Computed values

According to r²SCAN+rVV10, glassy As14Sb25Se61 (remark: a learned potential made the glass; its conductivities tend to be high) has a Cahill minimum lattice thermal conductivity at room temperature of 0.26 W/mK, a Cahill minimum lattice thermal conductivity κ_min at high temperature of 0.26 W/mK, a longitudinal speed of sound of 2.22 km/s and a transverse sound velocity of 1.15 km/s.
According to r²SCAN+rVV10, glassy 90HfO2·10BaO (remark: a learned potential made the glass) has a Cahill minimum lattice thermal conductivity at room temperature of 0.83 W/mK, a Cahill minimum lattice thermal conductivity κ_min at high temperature of 0.91 W/mK, a longitudinal speed of sound of 4.51 km/s and a transverse sound velocity of 2.34 km/s.
At the r²SCAN+rVV10 level, glassy 41.7In2O3·25Ga2O3·33.3GeO2 (remark: a learned potential made the glass) shows a Cahill minimum lattice thermal conductivity at room temperature of 0.92 W/mK, a Cahill minimum lattice thermal conductivity κ_min at high temperature of 1.0 W/mK, a longitudinal speed of sound of 4.99 km/s and a transverse sound velocity of 2.52 km/s.
According to r²SCAN+rVV10, glassy 93.6TiO2·6.4Y2O3 (remark: a learned potential made the glass) has a Cahill minimum lattice thermal conductivity at room temperature of 1.2 W/mK, a Cahill minimum lattice thermal conductivity κ_min at high temperature of 1.5 W/mK, a longitudinal speed of sound of 6.70 km/s and a transverse sound velocity of 3.51 km/s.
According to r²SCAN+rVV10, glassy Si72N5H23 (at.%, mass density 2.150 g cm⁻³) (remark: a learned potential made the glass) has a Cahill minimum lattice thermal conductivity at room temperature of 1.1 W/mK, a Cahill minimum lattice thermal conductivity κ_min at high temperature of 1.3 W/mK, a longitudinal speed of sound of 6.92 km/s and a transverse sound velocity of 3.99 km/s.
At the r²SCAN+rVV10 level, glassy Ge22Sb42Se36 (remark: a learned potential made the glass; its conductivities tend to be high) shows a Cahill minimum lattice thermal conductivity at room temperature of 0.32 W/mK, a Cahill minimum lattice thermal conductivity κ_min at high temperature of 0.33 W/mK, a longitudinal speed of sound of 2.65 km/s and a transverse sound velocity of 1.47 km/s.
At the r²SCAN+rVV10 level, glassy 37.8Ga2O3·30.3In2O3·18.5SnO2·13.4ZnO (remark: a learned potential made the glass) shows a Cahill minimum lattice thermal conductivity at room temperature of 0.97 W/mK, a Cahill minimum lattice thermal conductivity κ_min at high temperature of 1.1 W/mK, a longitudinal speed of sound of 5.21 km/s and a transverse sound velocity of 2.68 km/s.
According to r²SCAN+rVV10, amorphous Ta80Ti13Si7 oxide (remark: a learned potential made the glass) has a Cahill minimum lattice thermal conductivity at room temperature of 0.78 W/mK, a Cahill minimum lattice thermal conductivity κ_min at high temperature of 0.83 W/mK, a longitudinal speed of sound of 4.04 km/s and a transverse sound velocity of 2.29 km/s.
According to r²SCAN+rVV10, amorphous Si70Ge20Sr10 oxide (remark: a learned potential made the glass) has a Cahill minimum lattice thermal conductivity at room temperature of 0.93 W/mK, a Cahill minimum lattice thermal conductivity κ_min at high temperature of 1.0 W/mK, a longitudinal speed of sound of 5.13 km/s and a transverse sound velocity of 3.05 km/s.
According to r²SCAN+rVV10, amorphous C43H26B23Si8 at 2.093 g/cm³ (remark: a learned potential made the glass) has a Cahill minimum lattice thermal conductivity at room temperature of 1.8 W/mK, a Cahill minimum lattice thermal conductivity κ_min at high temperature of 2.9 W/mK, a longitudinal speed of sound of 9.64 km/s and a transverse sound velocity of 5.55 km/s.
According to r²SCAN+rVV10, glassy Hf0.77Si0.23O1.333N0.444 (remark: a learned potential made the glass) has a Cahill minimum lattice thermal conductivity at room temperature of 0.94 W/mK, a Cahill minimum lattice thermal conductivity κ_min at high temperature of 1.1 W/mK, a longitudinal speed of sound of 4.93 km/s and a transverse sound velocity of 2.63 km/s.
According to r²SCAN+rVV10, glassy 53.9ZnO·33.7GeO2·12.4Ga2O3 (remark: a learned potential made the glass) has a Cahill minimum lattice thermal conductivity at room temperature of 0.93 W/mK, a Cahill minimum lattice thermal conductivity κ_min at high temperature of 1.0 W/mK, a longitudinal speed of sound of 4.88 km/s and a transverse sound velocity of 2.55 km/s.
At the r²SCAN+rVV10 level, glassy Hf0.77Si0.15Zr0.08O1.405N0.396 (remark: a learned potential made the glass) shows a Cahill minimum lattice thermal conductivity at room temperature of 0.88 W/mK, a Cahill minimum lattice thermal conductivity κ_min at high temperature of 0.96 W/mK, a longitudinal speed of sound of 4.64 km/s and a transverse sound velocity of 2.45 km/s.
According to r²SCAN+rVV10, glassy 55Ta2O5·26.4TiO2·18.6GeO2 (remark: a learned potential made the glass) has a Cahill minimum lattice thermal conductivity at room temperature of 0.77 W/mK, a Cahill minimum lattice thermal conductivity κ_min at high temperature of 0.83 W/mK, a longitudinal speed of sound of 4.07 km/s and a transverse sound velocity of 2.29 km/s.
At the r²SCAN+rVV10 level, glassy 77.7SiO2·16MgO·6.4Y2O3 (remark: a learned potential made the glass) shows a Cahill minimum lattice thermal conductivity at room temperature of 1.1 W/mK, a Cahill minimum lattice thermal conductivity κ_min at high temperature of 1.3 W/mK, a longitudinal speed of sound of 5.88 km/s and a transverse sound velocity of 3.43 km/s.
At the r²SCAN+rVV10 level, glassy 62.9HfO2·14.3Al2O3·14.9SiO2·8TiO2 (remark: a learned potential made the glass) shows a Cahill minimum lattice thermal conductivity at room temperature of 1.0 W/mK, a Cahill minimum lattice thermal conductivity κ_min at high temperature of 1.1 W/mK, a longitudinal speed of sound of 5.15 km/s and a transverse sound velocity of 2.74 km/s.
According to r²SCAN+rVV10, amorphous Hf50Mg26Al24 oxynitride with 50% N (remark: a learned potential made the glass) has a Cahill minimum lattice thermal conductivity at room temperature of 1.0 W/mK, a Cahill minimum lattice thermal conductivity κ_min at high temperature of 1.2 W/mK, a longitudinal speed of sound of 5.44 km/s and a transverse sound velocity of 2.92 km/s.
According to r²SCAN+rVV10, glassy Si0.81La0.14Al0.05O0.655N0.833 (remark: a learned potential made the glass) has a Cahill minimum lattice thermal conductivity at room temperature of 1.3 W/mK, a Cahill minimum lattice thermal conductivity κ_min at high temperature of 1.6 W/mK, a longitudinal speed of sound of 7.27 km/s and a transverse sound velocity of 4.08 km/s.
According to r²SCAN+rVV10, amorphous Hf64Sc28Al8 oxynitride with 22% N (remark: a learned potential made the glass) has a Cahill minimum lattice thermal conductivity at room temperature of 0.98 W/mK, a Cahill minimum lattice thermal conductivity κ_min at high temperature of 1.1 W/mK, a longitudinal speed of sound of 5.26 km/s and a transverse sound velocity of 2.75 km/s.
According to r²SCAN+rVV10, glassy B63C7N12H18 (at.%, mass density 1.759 g cm⁻³) (remark: a learned potential made the glass) has a Cahill minimum lattice thermal conductivity at room temperature of 1.8 W/mK, a Cahill minimum lattice thermal conductivity κ_min at high temperature of 2.9 W/mK, a longitudinal speed of sound of 10.2 km/s and a transverse sound velocity of 6.11 km/s.
According to r²SCAN+rVV10, glassy (In2O3)0.518(Ga2O3)0.268(SnO2)0.214 (remark: a learned potential made the glass) has a Cahill minimum lattice thermal conductivity at room temperature of 0.92 W/mK, a Cahill minimum lattice thermal conductivity κ_min at high temperature of 1.0 W/mK, a longitudinal speed of sound of 5.07 km/s and a transverse sound velocity of 2.55 km/s.
According to r²SCAN+rVV10, glassy 45BaO·18.3B2O3·36.7SiO2 (remark: a learned potential made the glass) has a Cahill minimum lattice thermal conductivity at room temperature of 0.71 W/mK, a Cahill minimum lattice thermal conductivity κ_min at high temperature of 0.76 W/mK, a longitudinal speed of sound of 4.13 km/s and a transverse sound velocity of 2.16 km/s.
According to r²SCAN+rVV10, glassy (In2O3)0.396(ZnO)0.561(Ga2O3)0.043 (remark: a learned potential made the glass) has a Cahill minimum lattice thermal conductivity at room temperature of 0.90 W/mK, a Cahill minimum lattice thermal conductivity κ_min at high temperature of 1.0 W/mK, a longitudinal speed of sound of 4.97 km/s and a transverse sound velocity of 2.47 km/s.
At the r²SCAN+rVV10 level, glassy Si67C13H20 (at.%, mass density 2.402 g cm⁻³) (remark: a learned potential made the glass; the alloy has partly unmixed) shows a Cahill minimum lattice thermal conductivity at room temperature of 1.2 W/mK, a Cahill minimum lattice thermal conductivity κ_min at high temperature of 1.6 W/mK, a longitudinal speed of sound of 7.74 km/s and a transverse sound velocity of 4.33 km/s.